Relaxed structures from a DFT study of the reaction O-AlEt2* + H → O-AlEt* + C2H6 (ligand's removal by a hydrogen atom; following O-H* + AlEt3 → O-AlEt2* + C2H6; the grafted Al is bonded to one O and one OH of the surface) on α-cristobalite SiO2(101) with 4.9 single silanols per nm²

They can include metastable forms, forms that only their symmetry keeps from distorting, and reference structures, such as a clean host or a free molecule. Many lattices were held, and may come from another functional. Learned potentials proposed many of the starting structures, and made any amorphous part.

A slab (1 Al, 4 C, 26 H, 64 O and 32 Si atoms, net moment 1 μB), relaxed in r2SCAN+rVV10 with the first 40 atoms held:
127
Lattice="12.8567 0 0 -2.0524 12.6918 0 0 0 25" pbc="T T F"
H 7.08 2.814 6
H 3.353 5.987 6
H -0.375 9.16 6
H 8.755 12.333 6
H 1.73 0.184 6.474
H 10.859 3.357 6.474
H 7.132 6.53 6.474
H 3.405 9.703 6.474
O 5.86 1.102 7.332
O 2.133 4.275 7.332
O 11.262 7.448 7.332
O 7.535 10.621 7.332
Si 6.589 2.542 7.355
Si 2.862 5.715 7.355
Si -0.866 8.888 7.355
Si 8.264 12.061 7.355
Si 2.254 0.295 7.843
O 9.267 0.518 7.774
Si 11.383 3.467 7.843
O 5.539 3.691 7.774
Si 7.656 6.64 7.843
O 1.812 6.864 7.774
Si 3.929 9.813 7.843
O 10.941 10.037 7.774
O 0 2.816 7.898
O 9.129 5.989 7.898
O 5.402 9.162 7.898
O 1.675 12.335 7.898
Si 5.232 0.017 8.345
O 2.383 1.84 8.29
Si 1.505 3.19 8.345
O 11.512 5.013 8.29
Si 10.634 6.363 8.345
O 7.785 8.186 8.29
Si 6.907 9.536 8.345
O 4.058 11.358 8.29
O 7.806 2.577 8.414
O 4.078 5.75 8.414
O 0.351 8.923 8.414
O 9.481 12.096 8.414
Si 9.105 1.718 8.857
O 10.407 2.674 8.868
Si 5.379 4.895 8.856
O 6.682 5.848 8.865
Si 1.651 8.064 8.853
O 2.954 9.021 8.864
Si 10.783 11.236 8.857
O -0.777 12.198 8.863
O 5.219 0.666 9.825
O 1.505 3.839 9.819
O 10.641 7.001 9.826
O 6.956 10.192 9.813
O 1.462 7.472 10.342
O 8.907 1.144 10.361
O 5.191 4.35 10.368
O 10.611 10.652 10.354
O 0.018 2.204 11.247
O 5.453 8.522 11.176
Si 6.25 9.93 11.228
Si 4.521 0.449 11.265
Si 0.81 3.619 11.254
O 9.185 5.346 11.259
Si 9.961 6.771 11.267
O 1.661 11.744 11.251
O 5.212 11.136 11.525
O 3.56 1.693 11.624
O -0.2 4.84 11.571
O 8.937 7.982 11.586
Si 9.365 1.349 11.905
Si 5.641 4.578 11.91
Si 1.912 7.735 11.879
Si 11.064 10.882 11.898
O 10.837 0.76 12.176
O 7.105 3.964 12.185
O 3.388 7.134 12.155
O 2.036 9.305 12.195
O -0.334 10.282 12.209
O -1.698 12.459 12.235
O 9.446 2.911 12.294
O 5.765 6.146 12.292
O 5.72 0.444 12.371
Si 12.391 1.145 12.386
O 1.969 3.659 12.379
Si 8.66 4.318 12.407
O 11.115 6.815 12.4
Si 4.933 7.526 12.355
O 7.378 9.964 12.385
Si 1.222 10.692 12.432
Si -0.412 5.953 12.735
Si 8.713 9.108 12.735
Si 4.974 12.254 12.657
O 8.309 0.519 12.837
Si 3.296 2.821 12.764
O 0.858 6.948 12.824
O 9.976 10.11 12.823
O 4.573 3.812 12.852
O -0.213 1.812 13.849
O 5.189 8.311 13.773
O 1.601 11.329 13.836
O 8.916 5.001 13.864
O 4.576 11.386 14.043
O -0.763 5.225 14.15
H 6.084 8.218 14.137
H 4.913 10.468 14.072
H 0.699 1.77 14.177
O 2.898 2.163 14.191
H 9.83 4.967 14.184
O 8.344 8.391 14.151
H 8.752 7.54 14.347
H -0.314 4.398 14.359
H 3.55 1.645 14.683
H 2.757 8.237 14.866
H 5.385 1.351 15.081
Al 2.847 11.484 15.058
H 1.226 8.847 15.482
C 5.128 0.589 15.836
C 2.267 8.647 15.754
C 2.978 9.917 16.239
H 4.205 0.937 16.329
H 7.212 0.309 16.441
H 2.258 7.854 16.509
H 4.025 9.684 16.484
C 6.25 0.574 16.891
H 2.546 10.224 17.21
H 6.381 1.543 17.383
H 3.998 12.528 17.674
H 2.591 9.338 18.96

A slab (1 Al, 4 C, 26 H, 64 O and 32 Si atoms, net moment 1 μB), relaxed in r2SCAN+rVV10 with the first 40 atoms held:
127
Lattice="12.8567 0 0 -2.0524 12.6918 0 0 0 25" pbc="T T F"
H 7.08 2.814 6
H 3.353 5.987 6
H -0.375 9.16 6
H 8.755 12.333 6
H 1.73 0.184 6.474
H 10.859 3.357 6.474
H 7.132 6.53 6.474
H 3.405 9.703 6.474
O 5.86 1.102 7.332
O 2.133 4.275 7.332
O 11.262 7.448 7.332
O 7.535 10.621 7.332
Si 6.589 2.542 7.355
Si 2.862 5.715 7.355
Si -0.866 8.888 7.355
Si 8.264 12.061 7.355
Si 2.254 0.295 7.843
O 9.267 0.518 7.774
Si 11.383 3.467 7.843
O 5.539 3.691 7.774
Si 7.656 6.64 7.843
O 1.812 6.864 7.774
Si 3.929 9.813 7.843
O 10.941 10.037 7.774
O 0 2.816 7.898
O 9.129 5.989 7.898
O 5.402 9.162 7.898
O 1.675 12.335 7.898
Si 5.232 0.017 8.345
O 2.383 1.84 8.29
Si 1.505 3.19 8.345
O 11.512 5.013 8.29
Si 10.634 6.363 8.345
O 7.785 8.186 8.29
Si 6.907 9.536 8.345
O 4.058 11.358 8.29
O 7.806 2.577 8.414
O 4.078 5.75 8.414
O 0.351 8.923 8.414
O 9.481 12.096 8.414
Si 9.105 1.718 8.856
O 10.407 2.674 8.868
Si 5.379 4.895 8.856
O 6.683 5.849 8.865
Si 1.651 8.065 8.852
O 2.954 9.021 8.864
Si 10.782 11.236 8.857
O -0.777 12.198 8.863
O 5.22 0.669 9.824
O 1.506 3.839 9.819
O 10.641 7.002 9.826
O 6.956 10.192 9.813
O 1.462 7.473 10.343
O 8.909 1.142 10.36
O 5.192 4.351 10.368
O 10.609 10.651 10.353
O 0.017 2.208 11.249
O 5.455 8.522 11.177
Si 6.252 9.931 11.228
O 1.663 11.744 11.243
Si 4.521 0.45 11.262
Si 0.812 3.621 11.255
O 9.186 5.349 11.26
Si 9.962 6.774 11.267
O 5.214 11.139 11.522
O 3.559 1.693 11.623
O -0.195 4.844 11.572
O 8.939 7.985 11.587
Si 9.368 1.35 11.902
Si 5.643 4.578 11.91
Si 1.914 7.737 11.878
Si 11.065 10.883 11.895
O 10.839 0.76 12.175
O 7.107 3.965 12.184
O 3.39 7.134 12.154
O 2.038 9.307 12.194
O -0.332 10.282 12.201
O -1.695 12.46 12.228
O 9.449 2.912 12.287
O 5.765 6.146 12.293
O 5.721 0.446 12.367
Si 12.393 1.145 12.386
O 1.972 3.66 12.379
Si 8.663 4.318 12.406
O 11.117 6.818 12.4
Si 4.934 7.526 12.355
O 7.381 9.967 12.384
Si 1.223 10.694 12.425
Si -0.41 5.957 12.736
Si 8.715 9.111 12.735
Si 4.976 12.258 12.653
O 8.311 0.522 12.834
Si 3.298 2.821 12.765
O 0.86 6.952 12.825
O 9.978 10.112 12.823
O 4.576 3.811 12.851
O 5.188 8.311 13.774
O 1.598 11.336 13.827
O -0.21 1.807 13.851
O 8.92 4.996 13.864
O 4.578 11.391 14.039
H 6.082 8.218 14.141
H 4.914 10.473 14.071
H 0.701 1.764 14.18
O 2.901 2.164 14.191
H 9.835 4.963 14.184
O -0.763 5.231 14.15
O 8.344 8.397 14.152
H -0.299 4.416 14.374
H 8.763 7.553 14.358
H 3.552 1.653 14.691
H 2.797 8.192 14.924
Al 2.845 11.49 15.047
H 5.375 1.356 15.09
H 1.243 8.828 15.457
C 5.126 0.587 15.84
C 2.274 8.639 15.775
C 2.969 9.924 16.227
H 4.208 0.924 16.346
H 7.212 0.268 16.43
H 3.999 9.708 16.547
H 2.238 7.876 16.561
C 6.261 0.568 16.883
H 2.483 10.276 17.184
H 6.422 1.547 17.348
H 3.997 12.547 17.686
H 2.016 10.205 18.583

A slab (1 Al, 4 C, 26 H, 64 O and 32 Si atoms, net moment 1 μB), relaxed in r2SCAN+rVV10 with the first 40 atoms held:
127
Lattice="12.8567 0 0 -2.0524 12.6918 0 0 0 25" pbc="T T F"
H 7.08 2.814 6
H 3.353 5.987 6
H -0.375 9.16 6
H 8.755 12.333 6
H 1.73 0.184 6.474
H 10.859 3.357 6.474
H 7.132 6.53 6.474
H 3.405 9.703 6.474
O 5.86 1.102 7.332
O 2.133 4.275 7.332
O 11.262 7.448 7.332
O 7.535 10.621 7.332
Si 6.589 2.542 7.355
Si 2.862 5.715 7.355
Si -0.866 8.888 7.355
Si 8.264 12.061 7.355
Si 2.254 0.295 7.843
O 9.267 0.518 7.774
Si 11.383 3.467 7.843
O 5.539 3.691 7.774
Si 7.656 6.64 7.843
O 1.812 6.864 7.774
Si 3.929 9.813 7.843
O 10.941 10.037 7.774
O 0 2.816 7.898
O 9.129 5.989 7.898
O 5.402 9.162 7.898
O 1.675 12.335 7.898
Si 5.232 0.017 8.345
O 2.383 1.84 8.29
Si 1.505 3.19 8.345
O 11.512 5.013 8.29
Si 10.634 6.363 8.345
O 7.785 8.186 8.29
Si 6.907 9.536 8.345
O 4.058 11.358 8.29
O 7.806 2.577 8.414
O 4.078 5.75 8.414
O 0.351 8.923 8.414
O 9.481 12.096 8.414
Si 9.106 1.718 8.855
O 10.407 2.675 8.867
Si 5.379 4.894 8.855
O 6.682 5.848 8.866
Si 1.65 8.063 8.852
O 2.953 9.02 8.864
Si 10.783 11.237 8.855
O -0.776 12.198 8.864
O 5.222 0.661 9.829
O 1.505 3.839 9.819
O 10.639 7.003 9.825
O 6.959 10.184 9.817
O 1.458 7.461 10.337
O 8.917 1.139 10.356
O 5.194 4.333 10.361
O 10.61 10.655 10.352
O 0.033 2.191 11.248
O 5.457 8.512 11.182
Si 6.254 9.92 11.233
Si 4.53 0.431 11.27
Si 0.816 3.61 11.255
O 9.186 5.348 11.259
Si 9.963 6.771 11.267
O 1.681 11.719 11.25
O 5.221 11.133 11.527
O 3.558 1.666 11.633
O -0.203 4.82 11.583
O 8.943 7.982 11.596
Si 9.382 1.347 11.897
Si 5.654 4.556 11.901
Si 1.921 7.705 11.872
Si 11.072 10.879 11.893
O 3.398 7.101 12.131
O 10.85 0.749 12.172
O 7.119 3.939 12.172
O 2.04 9.273 12.199
O -0.327 10.266 12.19
O -1.677 12.452 12.238
O 9.473 2.911 12.276
O 5.779 6.124 12.277
Si 4.939 7.499 12.35
O 5.725 0.43 12.382
Si 12.404 1.135 12.389
O 1.983 3.651 12.373
Si 8.67 4.307 12.4
O 11.125 6.812 12.394
O 7.38 9.956 12.393
Si 1.231 10.661 12.42
Si -0.412 5.941 12.739
Si 8.721 9.11 12.742
Si 4.991 12.253 12.66
O 8.319 0.529 12.829
Si 3.304 2.806 12.762
O 4.589 3.787 12.845
O 0.874 6.917 12.823
O 9.982 10.114 12.819
O 5.185 8.258 13.779
O 1.607 11.297 13.83
O -0.203 1.799 13.853
O 8.921 4.976 13.863
H 5.01 10.498 14.103
O 4.622 11.393 14.059
H 0.71 1.76 14.178
O 2.897 2.161 14.193
H 9.837 4.952 14.179
O -0.781 5.225 14.155
H 6.068 8.14 14.161
O 8.37 8.408 14.169
H -0.314 4.416 14.391
H 8.837 7.599 14.403
H -1.124 8.597 14.395
H 3.535 1.636 14.695
H 5.247 1.122 15.078
H -0.846 11.013 15.062
Al 2.84 11.328 15.074
H 0.364 8.803 15.315
C -0.727 8.868 15.377
C -1.18 10.263 15.785
H 10.587 10.326 15.849
C 5.027 0.425 15.908
H -1.057 8.111 16.094
H 4.055 0.713 16.336
H 7.104 0.328 16.566
H -0.771 10.544 16.759
C 6.121 0.591 16.968
H 6.189 1.617 17.341
H 3.891 12.63 17.826

A slab (1 Al, 2 C, 20 H, 64 O and 32 Si atoms, net moment 1 μB), relaxed in r2SCAN+rVV10 with the first 40 atoms held:
119
Lattice="12.8567 0 0 -2.0524 12.6918 0 0 0 25" pbc="T T F"
H 7.08 2.814 6
H 3.353 5.987 6
H -0.375 9.16 6
H 8.755 12.333 6
H 1.73 0.184 6.474
H 10.859 3.357 6.474
H 7.132 6.53 6.474
H 3.405 9.703 6.474
O 5.86 1.102 7.332
O 2.133 4.275 7.332
O 11.262 7.448 7.332
O 7.535 10.621 7.332
Si 6.589 2.542 7.355
Si 2.862 5.715 7.355
Si -0.866 8.888 7.355
Si 8.264 12.061 7.355
Si 2.254 0.295 7.843
O 9.267 0.518 7.774
Si 11.383 3.467 7.843
O 5.539 3.691 7.774
Si 7.656 6.64 7.843
O 1.812 6.864 7.774
Si 3.929 9.813 7.843
O 10.941 10.037 7.774
O 0 2.816 7.898
O 9.129 5.989 7.898
O 5.402 9.162 7.898
O 1.675 12.335 7.898
Si 5.232 0.017 8.345
O 2.383 1.84 8.29
Si 1.505 3.19 8.345
O 11.512 5.013 8.29
Si 10.634 6.363 8.345
O 7.785 8.186 8.29
Si 6.907 9.536 8.345
O 4.058 11.358 8.29
O 7.806 2.577 8.414
O 4.078 5.75 8.414
O 0.351 8.923 8.414
O 9.481 12.096 8.414
Si 9.104 1.722 8.844
O 10.407 2.674 8.864
Si 5.381 4.897 8.85
O 6.681 5.852 8.862
Si 1.649 8.067 8.859
O 2.955 9.018 8.863
Si 10.776 11.237 8.857
O -0.774 12.189 8.862
O 10.641 7.01 9.82
O 6.916 10.197 9.811
O 5.355 0.569 9.865
O 1.507 3.764 9.859
O 8.862 1.151 10.33
O 5.197 4.339 10.35
O 1.44 7.522 10.365
O 10.543 10.684 10.355
Si 4.513 0.379 11.216
O 9.134 5.366 11.217
Si 9.942 6.772 11.249
O 5.378 8.561 11.186
Si 6.189 9.962 11.223
O 1.596 11.712 11.169
O -0.082 2.167 11.261
Si 0.814 3.522 11.299
O 3.646 1.717 11.402
O 5.167 11.193 11.507
O -0.127 4.796 11.625
O 8.925 7.987 11.566
Si 9.28 1.388 11.871
Si 5.611 4.592 11.896
Si 1.864 7.771 11.913
Si 10.974 10.887 11.906
O 10.715 0.712 12.143
O -0.42 10.267 12.147
O 9.44 2.95 12.24
O 7.076 3.988 12.201
O 3.337 7.17 12.18
O 5.716 6.166 12.251
O 1.957 9.338 12.289
O -1.795 12.452 12.307
Si 12.255 1.125 12.4
Si 8.636 4.344 12.383
O 11.099 6.764 12.377
Si 4.888 7.545 12.363
O 7.329 9.96 12.367
Si 1.112 10.719 12.396
O 1.942 3.408 12.461
O 5.512 0.252 12.576
Si 3.372 2.677 12.7
Si -0.423 5.926 12.749
Si 8.65 9.092 12.723
Si 4.967 12.211 12.747
O 8.128 0.684 12.771
O 4.517 3.825 12.799
O 0.812 6.965 12.844
O 9.908 10.098 12.836
O 8.917 5.04 13.831
O 5.148 8.284 13.797
O 1.369 11.494 13.765
O 12.39 1.839 13.857
O 3.396 1.717 13.976
H 9.832 5.001 14.149
H 6.061 8.259 14.125
O 8.27 8.345 14.119
H 4.831 10.462 14.144
O 4.94 11.424 14.148
O -0.787 5.207 14.166
Al 4.243 0.222 14.328
H -0.425 4.328 14.328
H 8.64 7.468 14.279
H 0.312 1.633 14.401
H 7.074 1.254 15.334
H 1.705 1.642 15.377
H 5.821 2.428 15.734
C 5.195 0.344 16.008
C 6.25 1.463 16.025
H 3.594 12.084 16.298
H 4.43 0.563 16.768
H 6.697 1.593 17.016

A slab (1 Al, 2 C, 20 H, 64 O and 32 Si atoms, net moment 1 μB), relaxed in r2SCAN+rVV10 with the first 40 atoms held:
119
Lattice="12.8567 0 0 -2.0524 12.6918 0 0 0 25" pbc="T T F"
H 7.08 2.814 6
H 3.353 5.987 6
H -0.375 9.16 6
H 8.755 12.333 6
H 1.73 0.184 6.474
H 10.859 3.357 6.474
H 7.132 6.53 6.474
H 3.405 9.703 6.474
O 5.86 1.102 7.332
O 2.133 4.275 7.332
O 11.262 7.448 7.332
O 7.535 10.621 7.332
Si 6.589 2.542 7.355
Si 2.862 5.715 7.355
Si -0.866 8.888 7.355
Si 8.264 12.061 7.355
Si 2.254 0.295 7.843
O 9.267 0.518 7.774
Si 11.383 3.467 7.843
O 5.539 3.691 7.774
Si 7.656 6.64 7.843
O 1.812 6.864 7.774
Si 3.929 9.813 7.843
O 10.941 10.037 7.774
O 0 2.816 7.898
O 9.129 5.989 7.898
O 5.402 9.162 7.898
O 1.675 12.335 7.898
Si 5.232 0.017 8.345
O 2.383 1.84 8.29
Si 1.505 3.19 8.345
O 11.512 5.013 8.29
Si 10.634 6.363 8.345
O 7.785 8.186 8.29
Si 6.907 9.536 8.345
O 4.058 11.358 8.29
O 7.806 2.577 8.414
O 4.078 5.75 8.414
O 0.351 8.923 8.414
O 9.481 12.096 8.414
Si 9.104 1.721 8.846
O 10.407 2.674 8.864
Si 5.381 4.896 8.851
O 6.681 5.852 8.862
Si 1.649 8.067 8.859
O 2.955 9.019 8.863
Si 10.776 11.237 8.856
O -0.775 12.191 8.864
O 10.643 7.009 9.821
O 6.915 10.196 9.813
O 5.355 0.573 9.863
O 1.505 3.768 9.856
O 8.873 1.154 10.336
O 5.196 4.339 10.35
O 1.442 7.524 10.366
O 10.546 10.676 10.353
Si 4.511 0.39 11.214
O 9.136 5.37 11.218
O 5.378 8.568 11.198
Si 6.192 9.967 11.227
O 1.596 11.72 11.169
O -0.092 2.193 11.275
Si 0.819 3.538 11.302
Si 9.944 6.776 11.252
O 3.641 1.725 11.398
O 5.174 11.202 11.512
O -0.117 4.816 11.624
O 8.929 7.992 11.571
Si 9.284 1.394 11.88
Si 5.609 4.591 11.896
Si 1.867 7.779 11.914
Si 10.979 10.885 11.902
O 10.721 0.726 12.167
O 9.442 2.957 12.247
O 7.076 3.988 12.198
O 3.337 7.171 12.185
O -0.414 10.27 12.15
O 5.716 6.165 12.251
O 1.964 9.346 12.285
O -1.79 12.454 12.287
Si 12.268 1.129 12.401
Si 8.633 4.349 12.382
O 11.096 6.766 12.385
Si 4.888 7.545 12.37
O 7.334 9.969 12.37
Si 1.119 10.727 12.397
O 1.951 3.428 12.456
O 5.513 0.265 12.571
Si 3.37 2.679 12.705
Si 8.654 9.099 12.726
Si 4.965 12.222 12.749
O 8.129 0.693 12.779
O 4.522 3.821 12.802
Si -0.417 5.939 12.752
O 9.913 10.105 12.839
O 0.813 6.982 12.85
O 8.908 5.044 13.832
O 5.148 8.274 13.808
O 1.379 11.5 13.768
O 12.471 1.818 13.865
O 3.381 1.715 13.973
H 9.824 5.01 14.147
H 6.061 8.249 14.134
O 8.275 8.352 14.124
H 4.833 10.473 14.15
O -0.776 5.214 14.167
O 4.92 11.438 14.152
Al 4.247 0.239 14.327
H -0.37 4.356 14.342
H 8.64 7.472 14.277
H 0.3 1.433 14.426
H 1.561 0.298 15.368
H 6.181 0.795 15.857
C 5.198 0.332 16.015
H 3.365 12.013 16.376
H 4.217 2.15 16.741
C 4.421 1.129 17.076
H 3.454 0.667 17.303
H 4.972 1.198 18.02

A slab (1 Al, 2 C, 20 H, 64 O and 32 Si atoms, net moment 1 μB), relaxed in r2SCAN+rVV10 with the first 40 atoms held:
119
Lattice="12.8567 0 0 -2.0524 12.6918 0 0 0 25" pbc="T T F"
H 7.08 2.814 6
H 3.353 5.987 6
H -0.375 9.16 6
H 8.755 12.333 6
H 1.73 0.184 6.474
H 10.859 3.357 6.474
H 7.132 6.53 6.474
H 3.405 9.703 6.474
O 5.86 1.102 7.332
O 2.133 4.275 7.332
O 11.262 7.448 7.332
O 7.535 10.621 7.332
Si 6.589 2.542 7.355
Si 2.862 5.715 7.355
Si -0.866 8.888 7.355
Si 8.264 12.061 7.355
Si 2.254 0.295 7.843
O 9.267 0.518 7.774
Si 11.383 3.467 7.843
O 5.539 3.691 7.774
Si 7.656 6.64 7.843
O 1.812 6.864 7.774
Si 3.929 9.813 7.843
O 10.941 10.037 7.774
O 0 2.816 7.898
O 9.129 5.989 7.898
O 5.402 9.162 7.898
O 1.675 12.335 7.898
Si 5.232 0.017 8.345
O 2.383 1.84 8.29
Si 1.505 3.19 8.345
O 11.512 5.013 8.29
Si 10.634 6.363 8.345
O 7.785 8.186 8.29
Si 6.907 9.536 8.345
O 4.058 11.358 8.29
O 7.806 2.577 8.414
O 4.078 5.75 8.414
O 0.351 8.923 8.414
O 9.481 12.096 8.414
Si 9.103 1.721 8.844
Si 5.381 4.897 8.849
O 10.407 2.674 8.864
O 6.681 5.852 8.862
Si 1.649 8.067 8.858
O 2.955 9.018 8.863
Si 10.775 11.237 8.857
O -0.774 12.188 8.862
O 10.643 7.012 9.818
O 6.918 10.197 9.811
O 5.354 0.571 9.865
O 1.509 3.76 9.861
O 8.861 1.151 10.33
O 5.198 4.339 10.349
O 1.441 7.521 10.364
O 10.536 10.686 10.355
Si 4.513 0.375 11.216
O 9.138 5.365 11.212
Si 9.944 6.772 11.248
O 5.377 8.565 11.186
Si 6.192 9.963 11.224
O 1.599 11.706 11.158
O -0.082 2.165 11.262
Si 0.817 3.518 11.302
O 3.642 1.71 11.408
O 5.173 11.196 11.51
O -0.121 4.794 11.629
O 8.926 7.986 11.566
Si 9.278 1.389 11.871
Si 5.612 4.595 11.894
Si 1.865 7.771 11.912
Si 10.97 10.886 11.905
O 10.712 0.71 12.142
O -0.422 10.263 12.133
O 9.441 2.951 12.237
O 7.078 3.991 12.199
O 5.718 6.168 12.249
O 3.339 7.171 12.179
O 1.956 9.338 12.287
O -1.799 12.45 12.312
Si 12.252 1.124 12.402
Si 8.638 4.346 12.379
O 11.101 6.763 12.375
Si 4.888 7.547 12.362
O 7.33 9.958 12.369
Si 1.108 10.717 12.385
O 1.942 3.399 12.468
O 5.509 0.249 12.576
Si 3.377 2.676 12.703
Si -0.42 5.926 12.749
Si 8.651 9.089 12.724
Si 4.964 12.215 12.748
O 8.123 0.691 12.773
O 4.518 3.827 12.794
O 0.814 6.966 12.844
O 9.909 10.094 12.838
O 8.922 5.041 13.826
O 5.149 8.286 13.796
O 1.353 11.498 13.752
O 12.381 1.841 13.858
O 3.417 1.724 13.987
H 9.837 4.999 14.143
H 6.059 8.246 14.131
O 8.272 8.339 14.119
H 4.861 10.462 14.14
O -0.788 5.211 14.166
O 4.927 11.429 14.15
Al 4.228 0.212 14.342
H -0.417 4.337 14.336
H 8.643 7.462 14.277
H 0.302 1.638 14.405
H 1.713 1.644 15.33
H 6.113 0.59 15.998
C 5.089 0.204 16.078
H 3.604 10.793 16.269
H 4.548 0.953 16.674
C 3.041 11.552 16.817
H 2.027 11.163 16.952
H 3.492 11.633 17.812

A slab (1 Al, 2 C, 20 H, 64 O and 32 Si atoms, net moment 1 μB), relaxed in r2SCAN+rVV10 with the first 40 atoms held:
119
Lattice="12.8567 0 0 -2.0524 12.6918 0 0 0 25" pbc="T T F"
H 7.08 2.814 6
H 3.353 5.987 6
H -0.375 9.16 6
H 8.755 12.333 6
H 1.73 0.184 6.474
H 10.859 3.357 6.474
H 7.132 6.53 6.474
H 3.405 9.703 6.474
O 5.86 1.102 7.332
O 2.133 4.275 7.332
O 11.262 7.448 7.332
O 7.535 10.621 7.332
Si 6.589 2.542 7.355
Si 2.862 5.715 7.355
Si -0.866 8.888 7.355
Si 8.264 12.061 7.355
Si 2.254 0.295 7.843
O 9.267 0.518 7.774
Si 11.383 3.467 7.843
O 5.539 3.691 7.774
Si 7.656 6.64 7.843
O 1.812 6.864 7.774
Si 3.929 9.813 7.843
O 10.941 10.037 7.774
O 0 2.816 7.898
O 9.129 5.989 7.898
O 5.402 9.162 7.898
O 1.675 12.335 7.898
Si 5.232 0.017 8.345
O 2.383 1.84 8.29
Si 1.505 3.19 8.345
O 11.512 5.013 8.29
Si 10.634 6.363 8.345
O 7.785 8.186 8.29
Si 6.907 9.536 8.345
O 4.058 11.358 8.29
O 7.806 2.577 8.414
O 4.078 5.75 8.414
O 0.351 8.923 8.414
O 9.481 12.096 8.414
Si 9.106 1.718 8.855
O 10.407 2.674 8.868
Si 5.379 4.895 8.855
O 6.682 5.849 8.865
Si 1.65 8.064 8.852
O 2.954 9.02 8.865
Si 10.783 11.237 8.856
O -0.776 12.198 8.863
O 5.218 0.665 9.828
O 1.509 3.841 9.817
O 10.642 7.003 9.826
O 6.957 10.188 9.815
O 1.455 7.467 10.339
O 8.909 1.143 10.358
O 5.192 4.348 10.366
O 10.609 10.656 10.354
O 0.025 2.201 11.241
O 5.449 8.524 11.18
Si 6.25 9.929 11.23
Si 4.525 0.445 11.27
Si 0.814 3.618 11.25
O 9.183 5.352 11.258
Si 9.962 6.775 11.267
O 1.667 11.739 11.254
O 5.218 11.143 11.52
O 3.561 1.686 11.636
O -0.2 4.835 11.567
O 8.942 7.987 11.588
Si 9.372 1.353 11.899
Si 5.646 4.577 11.907
Si 1.912 7.723 11.874
Si 11.064 10.884 11.897
O 3.389 7.12 12.14
O 10.842 0.761 12.169
O 7.109 3.961 12.182
O 2.033 9.292 12.193
O -0.334 10.278 12.201
O -1.691 12.46 12.237
O 9.456 2.916 12.282
O 5.769 6.145 12.289
O 5.724 0.441 12.377
Si 12.396 1.146 12.383
O 1.972 3.659 12.375
Si 8.664 4.318 12.404
O 11.118 6.813 12.4
Si 4.929 7.52 12.354
O 7.377 9.963 12.388
Si 1.223 10.68 12.425
Si -0.413 5.946 12.733
Si 8.714 9.111 12.738
Si 4.985 12.258 12.657
O 8.315 0.53 12.833
Si 3.299 2.824 12.766
O 0.861 6.938 12.824
O 9.975 10.116 12.824
O 4.579 3.812 12.851
O -0.211 1.821 13.843
O 5.172 8.297 13.777
O 1.601 11.312 13.835
O 8.92 4.994 13.863
O 4.607 11.39 14.048
O -0.765 5.211 14.144
H 4.957 10.478 14.074
H 0.699 1.776 14.176
O 2.898 2.184 14.201
H 9.835 4.962 14.181
H 6.057 8.19 14.159
O 8.352 8.396 14.156
H -0.332 4.37 14.336
H 8.777 7.556 14.361
H 3.554 1.695 14.716
H 5.298 1.191 15.058
Al 2.84 11.38 15.073
C 5.064 0.491 15.88
H 4.102 0.8 16.316
H 7.139 0.336 16.542
C 6.161 0.618 16.945
H 6.253 1.637 17.333
H 3.912 12.65 17.794
